First-principles data

Formula & Space group & Case & Theory & Remark & Result \\
\hline
HfZrO$_{4}$ & Pc & Co on the Hf site, polar orthorhombic phase, Hf and Zr in alternate (001) planes, charge -3, spin 1, about C1 symmetry, nucleus: O with 1 Hf at 1.98 Å, 1 Zr at 2.04 Å and 1 Co at 2.09 Å, 2.09 Å from the atom with the most spin & r2SCAN on HSE06 geometries & - & quadrupole coupling eQVzz/h of ¹⁷O -1.84 MHz; net spin on the atom (in its Voronoi cell) 0.015 electrons \\
monoclinic HfO$_{2}$ & - & S on the O site complexed with S on the O site, charge +1, spin 1/2, on the O site with 3 Hf at a mean 2.08 Å and the O site with 3 Hf at a mean 2.08 Å, about C1 symmetry, nucleus: O with 4 Hf at 2.17 to 2.24 Å, 2.78 Å from the atom with the most spin & DFT-HSE06 & this charge is never the stable one; the sign means little, as η is near 1 & quadrupole coupling eQVzz/h of ¹⁷O -0.77 MHz; field-gradient asymmetry η 0.94 \\